DFT results

[r2SCAN meta-GGA] YBO3(211) (#62): surface formation energy = 1.0 J m⁻²